{"formula": "AuBi₂Cu₅Sn₄", "sg": "#156", "case": "neutral Bi vacancy (next to 6 Cu), 36-atom cell", "xc": "r²SCAN", "mean radial displacement of the defect's first coordination shell (positive outward) [Å]": -0.033, "maximum host-atom displacement Δr_max [Å]": 0.103}
{"formula": "Co₂Ti₃W", "sg": "#123", "case": "neutral Co vacancy, 24-atom cell", "xc": "r²SCAN", "mean radial displacement of the defect's first coordination shell (positive outward) [Å]": -0.023, "maximum host-atom displacement Δr_max [Å]": 0.069}
{"formula": "GePdS", "sg": "#29", "case": "neutral S-on-Pd antisite, 24-atom cell", "xc": "r²SCAN", "mean radial displacement of the defect's first coordination shell (positive outward) [Å]": 0.142, "maximum host-atom displacement Δr_max [Å]": 0.204}
{"formula": "Sn3SiO8", "sg": "Immm", "case": "neutral Sn vacancy (site 1 of 2), 36-atom cell", "xc": "r²SCAN", "mean radial displacement of the defect's first coordination shell (positive outward) [Å]": 0.071, "maximum host-atom displacement Δr_max [Å]": 0.154}